PBEsol on HSE06 geometries gives interstitial H (charge +1; 3.3 Å into the amorphous HfO2 from the interface; nearest its centre are H at 0.0 Å, O at 1.0 Å and O at 2.2 Å) in a stack of a-HfO2-coated a-InGaZnO4 (remark: atoms' shifts narrowly missed their lab check; one small model of the interface) a defect-induced Hf 4f core-level binding energy shift (initial-state approximation, mean of 2 atoms at 3.3 Å from the defect centre) of 0.12 eV.
harmonic transition-state theory on r2SCAN+rVV10//rev-vdW-DF2 gives the reaction MoO2(acac)2* → MoO2(CH3C(O)CHC(CH2)O)(acac)* + H* on Mo(321) precovered with 9.0 NH per nm² (1.67 nm² cell, acac: acetylacetonate) (remark: the same calculation in rev-vdW-DF2 missed its lab check on clean surfaces' barriers; the layer rearranges into a higher form than its reference, and a lower one may exist; the search may have missed a lower arrangement of the layer; may be too fast, as any rise to the separated fragments isn't counted) a log10 of the forward rate coefficient in s⁻¹ at 200 °C of 7.9, a log10 of the forward rate coefficient in s⁻¹ at 300 °C of 8.9, a log10 of the forward rate coefficient in s⁻¹ at 400 °C of 9.5 and a log10(sr) at 300 °C, with sr the reactive sticking coefficient without blocking by the layer of 0.0.